Calculated properties

Task: estimate the rev-vdW-DF2 with spin-orbit coupling result for a 5-layer stack of WS2 in AbA BcB CaC BcB AbA stacking (stacking written from the bottom layer up, anion sites capitalized) (remark: not checked against measurements).
Answer: conduction band minimum at 0.53 of the way along Γ–K relative to the top vacuum level -4.323 eV, layer 1 character of the conduction-band minimum (bottom layer = 1) 16 %, layer 2 character of the conduction-band minimum (bottom layer = 1) 24 %, layer 3 character of the conduction-band minimum (bottom layer = 1) 20 %, layer 4 character of the conduction-band minimum (bottom layer = 1) 24 % and layer 5 character of the conduction-band minimum (bottom layer = 1) 16 %